DFT results

compound, symmetry, system, observed, functional, remark, result
Ga1 Hf5 Mn4, P4/mmm, -, -, r²SCAN, -, calculated band gap 0.00 eV
(001)-oriented MnP-type NiSi surface, -, 13.8 Å film, NiSi (Pnma): work function = 4.7 eV, r²SCAN+rVV10, -, work function 4.57 eV
O6 Ra2 Sc1 W1, Fm-3m, "substitutional niobium on the tungsten site, 1 in 4", -, BEEF-vdW, -, density of states within about 0.4 eV of the Fermi level 0.259 states/eV per atom
Cs2 K1 Rb1 Se2 Te4, Cm, -, -, PET-OMAD-S (machine-learned potential), doubtful: it relaxed to a cell whose proportions differ from the given one's by over 8%, volume 38.2 Å³/atom
Au1 In1 Mg1, F-43m, "substitutional cadmium on the indium site, 1 in 16", -, MACE-MPA-0 (machine-learned potential), -, substitution energy 0.19 eV
C4 Nb1 Ti2 W1, C2/m, -, -, r²SCAN, -, volume 10.5 Å³/atom
(010)-oriented Pb1 S1 surface, P2_1/m, 8.0 Å film, "bulk Pb1 S1 (rocksalt, Fm-3m): smallest direct gap = 0.41 eV (300 K)", GGA-PBEsol, -, calculated smallest direct gap 1.274 eV
Nb4Ru4CN3, I4mm, -, -, r²SCAN, -, density of states within about 0.4 eV of the Fermi level 0.600 states/eV per atom; shear modulus (Hill average) 163.7 GPa; Young's modulus (Hill average) 415.1 GPa; energy of mixing from NbRuN and NbRuC in the P4/nmm structure 1.924 meV/atom; Poisson's ratio (Hill average) 0.268; longitudinal speed of sound in a polycrystal 7.357 km/s
CaGeO3 perovskite, Pnma, "As substituting for O (5-fold site), 1 in 24", -, HISS, doubtful: the cell isn't fully relaxed, calculated widest gap near the Fermi level 2.630 eV; calculated gap between filled and empty levels 2.630 eV; net spin moment of the cell 1 μB; largest spin moment on one atom 0.390 μB
(110)-oriented Co2 Cu1 Hf3 surface, P4/mmm, 4.4 Å film, -, GGA-PBEsol, -, work function 3.92 eV
Al2 Cu1 Ni1, R3m, -, -, GGA-PBEsol, -, lowest optical phonon at the zone centre (negative if imaginary) 101.7 cm⁻¹
Co7 Cu1, R-3m, "substitutional iron on the cobalt site (site 4 of 4), 14.3% Fe", -, vdW-DF-cx, -, density of states within about 0.4 eV of the Fermi level 1.107 states/eV per atom; spin polarisation near the Fermi level -59.46 %; net spin moment of the cell 12.03 μB; largest spin moment on one atom 2.343 μB
Al2 Mg2 Se3 Te2, P-3m1, "2D sheet, 2 layers", -, rVV10, -, cleavage energy 0.32 J/m2
Hf4Se, I-42d, "(100) surface, 8.2 Å film", -, HSE06, doubtful: it includes the strain energy of another functional's geometry, surface energy 1.76 J/m2
rhombohedral BiFeO3, R3c, "substitutional copper on the iron site, 1 in 8", -, GGA-PBEsol, -, net spin moment of the cell 3 μB; largest spin moment on one atom 3.513 μB
Ba6Sn3Al2In, Cm, -, -, PET-OMat-S (machine-learned potential), -, shear modulus (Hill average) 6.45 GPa; Young's modulus (Hill average) 16.90 GPa; highest zone-centre vibration of the computed cell 244.6 cm⁻¹; energy of mixing from Ba2SnAl and Ba2SnIn in the R3m structure 2.332 meV/atom; Poisson's ratio (Hill average) 0.310; longitudinal speed of sound in a polycrystal 2.369 km/s
Fe1 In5 Y1, Pmmm, -, -, PBEsol+DMFT, -, largest lasting moment of a d shell in the paramagnet 1.076 μB; largest instantaneous moment of a d shell 1.999 μB
Ni5Ge, Cmmm, -, -, r²SCAN, -, density of states within about 0.2 eV of the Fermi level 0.834 states/eV per atom; spin polarisation near the Fermi level -55.58 %; largest spin moment on one atom 0.501 μB
Sc5Bi4Te, I4/m, "neutral Sc vacancy (next to 5 Bi and 1 Te), 30-atom cell", -, r²SCAN+D3(BJ), -, density of states within about 0.4 eV of the Fermi level 0.214 states/eV per atom
Ni1 Sn4, P4/nbm, -, -, HISS, -, density of states within about 0.4 eV of the Fermi level 0.336 states/eV per atom
Nb1 S6 Sn2, -, "neutral vacancy on the tin sublattice in a sheet, 36-atom cell, from the pure elements", -, r²SCAN, -, formation energy 3.30 eV
MoCoGa, F-43m, "(110) surface, 9.8 Å film", -, HISS, doubtful: it includes the strain energy of another functional's geometry, surface energy 2.94 J/m2
Se2 Sn1 Zn1, P6_3mc, "2D sheet, 2 layers", -, r²SCAN+D3(BJ), doubtful, electron affinity 5.70 eV
Pt8 Sr3 Zn1, Cm, "neutral vacancy on the platinum sublattice (site 1 of 4), 36-atom cell", -, GGA-PBEsol, -, density of states within about 0.4 eV of the Fermi level 0.485 states/eV per atom